Simulation summary

Compound; Space group; Case; Theory; Result
tetragonal CuAu2TaTe4 (copper gold tantalum telluride); No. 111; temperature: 600, carriers: electrons, doping: 19; DFT-r2SCAN; "ratio of the best axis's peak power factor with electrons at 600 K by AMSET to the worst axis's at that doping 2.1; peak figure of merit with electrons at 600 K for an assumed lattice 0.86; electrons' deformation potential 1.6 eV; electronic permittivity, as AMSET was given it 9.0; static permittivity, as AMSET was given it 9.7; polar phonon's effective energy 11 meV"
rhombohedral Au3AsS3; No. 161; temperature: 600, carriers: electrons, doping: 19; DFT-r2SCAN; "ratio of the best axis's peak power factor with electrons at 600 K by AMSET to the worst axis's at that doping 1.1; peak figure of merit with electrons at 600 K for an assumed lattice 1.71; electrons' deformation potential 0.7 eV; electronic permittivity, as AMSET was given it 9.3"